Simulation summary

1. C4H22Cl3NdO10 [No. 2]: r²SCAN+rVV10 shifted to the HSE06 gap refractive index at 589 nm (at 41° from b) 1.60, refractive index at 589 nm (at 36° from a) 1.61, refractive index at 589 nm (at 19° from c) 1.62
2. Sn2CdBaF8 [No. 10]: r²SCAN+rVV10 electron effective mass 0.84 m_e
3. Al4Pd4La3 [No. 217]: DFT-r2SCAN unscreened plasma energy of free electrons 2.61 eV, lowest plasmon 11.27 eV, plasmonic quality −ε1/ε2 at 633 nm 0.24, sunlight absorbed by an opaque piece 43 %, daylight through a 10 nm film 30 %, mean interband ε2 from 800 to 2500 nm 38
4. Cu3Ni5 [No. 166]: DFT-r2SCAN shear modulus 83.8 GPa, Young's modulus 220 GPa, Poisson ratio 0.32, density 9.31 g/cm³, hydrostatic bulk modulus 200 GPa, universal anisotropy index 1.4
5. Co2TiScSb2 [No. 31]: DFT-r2SCAN resistivity times mean free path along worst axis 25.1 ×10⁻¹⁶ Ω m², spin polarisation of current -10 %
6. Ga5Sm3O12 [No. 230]: DFT-r2SCAN distance to the next valence band 0.00 eV
7. MgCuGa5 [P4/mmm]: DFT-r2SCAN resistivity times mean free path along worst axis 8.78 ×10⁻¹⁶ Ω m²
8. half-Heusler ZrFeTe: DFT-r2SCAN distance to the next valence band 0.00 eV
9. PmTbS3 [Pnma]: DFT-r2SCAN distance to the next valence band 0.00 eV
10. SnAl4S7 [No. 31]: DFT-r2SCAN volume 24 Å³/atom
11. AlZn4Ca2Ge3 [No. 115]: DFT-r2SCAN states at the Fermi level 0.19 per eV per atom
12. K2CuCrSe4 [Fddd]: r²SCAN+rVV10 volume 26 Å³/atom
13. In5Ti2Zr [No. 139]: DFT-r2SCAN mean Bader charge (Zr) 1.16 e, mean Bader charge (Ti) 0.85 e, mean Bader charge (In) -0.57 e
14. Li3Mn2PaSe6 [C2/m]: DFT-r2SCAN largest spin moment within a sphere 4.40 μB
15. CsNaPtBi2 [Cmcm]: r²SCAN shifted to the HSE06 gap + spin-orbit coupling refractive index at long wavelengths 3.80, electronic permittivity 14.5, refractive index at 589 nm 3.15, birefringence at long wavelengths 0.431, birefringence at 589 nm 0.484, onset of direct absorption at 1 per μm 0.98 eV
16. Al2In3F9 [No. 167]: r²SCAN shifted to the HSE06 gap onset of direct absorption at 1 per μm 4.78 eV, calculated onset above band gap 0.11 eV, onset of direct absorption at 10 per μm 4.82 eV, direct absorption at 589 nm 0.00 per μm, efficiency of an ideal solar cell 0.5 μm thick by direct absorption 0.0 %
17. Fe6SrGe6 [No. 191]: DFT-r2SCAN reflectance (450 nm) 50 %, reflectance (550 nm) 50 %, reflectance (633 nm) 49 %, reflectance (650 nm) 50 %
18. SrRb2As2O7 [No. 15]: DFT-HSE06 calculated band gap 5.6 eV
19. Ti3VC2 [Imma]: DFT-r2SCAN elastic constant (C11) 398 GPa, elastic constant (C12) 111 GPa, elastic constant (C13) 97.9 GPa, elastic constant (C22) 406 GPa, elastic constant (C23) 75.5 GPa, elastic constant (C33) 418 GPa
20. Li3AgN4O12 [No. 155]: r²SCAN + spin-orbit coupling r2SCAN gap with the coupling 2.60 eV
21. WGaNaO5 [No. 15]: DFT-r2SCAN volume 13 Å³/atom
22. AgCoSc4 [No. 216]: DFT-r2SCAN hydrostatic bulk modulus 78.9 GPa
23. C8H11NO3S2 [P-1]: r²SCAN+rVV10 electron effective mass 4.40 m_e
24. HfTiRuRh [P4mm]: DFT-r2SCAN mean interband ε2 from 800 to 2500 nm 29